Simulation summary

- beta-MoSi2 [P6222], (0001) surface, 8.8 Å film: GGA-PBEsol E_surf 2.31 J/m²
- CuNiAl (100) [No. 107], 5.9-Å-thick slab: GGA-PBEsol (remark: doubtful: it includes the strain energy of another functional's geometry) E_surf 2.11 J/m²
- CdHgZnS3 (010) [No. 44], 7.9-Å-thick slab: PET-OMAD-S+D3(BJ) (machine-learned potential) E_surf 0.60 J/m²
- In2AlP2As (010) [No. 8], 6.2-Å-thick slab: GGA-PBEsol E_surf 0.76 J/m²
- ordered Sn0.5Ge0.5O2 (100) [No. 113], 7.0-Å-thick slab: SevenNet-l3i5+D3(BJ) (machine-learned potential) E_surf 1.20 J/m²
- Hf4CN (010) [No. 65], 3.8-Å-thick slab: GGA-PBE E_surf 2.10 J/m²
- Nb2Cr2CN [P21/m], (010) surface, 4.6 Å film: MACE-MPA-0 (machine-learned potential) E_surf 2.72 J/m²
- Hf2Zr2N3 (11-20) [No. 160], 4.8-Å-thick slab: r²SCAN (remark: doubtful: it includes the strain energy of another functional's geometry) E_surf 2.45 J/m²
- BN [F-43m], (110) surface, 8.9 Å film: RPBE (remark: doubtful: it includes the strain energy of another functional's geometry) E_surf 2.52 J/m²
- BiSb (bismuth antimonide) [No. 160], (11-20) surface, 11.2-Å-thick slab: PBEsol+D3(BJ) E_surf 0.83 J/m²
- InGaNAs (11-20) [No. 156], 7.5-Å-thick slab: GGA-PBEsol E_surf 0.53 J/m²
- MoRu (11-20) [No. 187], 6.8-Å-thick slab: GGA-PBEsol E_surf 3.04 J/m²
- Pd4S (tetrapalladium sulfide) [No. 114], (100) surface, 7.6-Å-thick slab: r²SCAN (remark: doubtful: it includes the strain energy of another functional's geometry) E_surf 1.32 J/m²
- MgCdZn2S4 (11-20) [No. 156], 7.8-Å-thick slab: PET-OMat-S (machine-learned potential) E_surf 0.35 J/m²
- tetragonal sodium borohydride (001) [No. 137], 5.8-Å-thick slab: PET-OMat-S (machine-learned potential) E_surf 0.12 J/m²
- In3GaSb4 [Cm], (010) surface, 11.6 Å film: PET-OMat-S (machine-learned potential) E_surf 0.36 J/m²
- HfN (hafnium nitride) [No. 186], (11-20) surface, 6.9-Å-thick slab: rev-vdW-DF2 E_surf 1.40 J/m²
- EuS (europium sulfide) [No. 225], (001) surface, 11.4-Å-thick slab: MACE-MPA-0 (machine-learned potential) E_surf 0.45 J/m²
- ZrTiNbN3 (010) [No. 44], 6.6-Å-thick slab: GGA-PBEsol (remark: doubtful: it includes the strain energy of another functional's geometry) E_surf 1.67 J/m²
- silver subfluoride (Ag2F) [No. 164], (10-10) surface, 10.2-Å-thick slab: GGA-PBE E_surf 0.63 J/m²
- NiAg2Cu3 (100) [No. 12], 11.9-Å-thick slab: EAM (force field) E_surf 1.24 J/m²
- 2H-silver (0001), 11.8-Å-thick slab: SevenNet-0 (machine-learned potential) E_surf 0.72 J/m² [lab value: Ag (Fm-3m): mean surface energy = 1.14 J/m² (crystal-vapor)]
- InGa2Al2Sb5 (11-20) [No. 160], 8.8-Å-thick slab: PBE+D3(BJ) (remark: doubtful: it includes the strain energy of another functional's geometry) E_surf 0.63 J/m²
- wurtzite CdO [P63mc], (11-20) surface, 7.3 Å film: r2SCAN+rVV10 (remark: doubtful: it includes the strain energy of another functional's geometry) E_surf 1.08 J/m² [lab value: CdO (Fm-3m): mean surface energy = 0.5 J/m² (rough surface enthalpy from heat of dissolution of powder, heat of solution calorimetry)]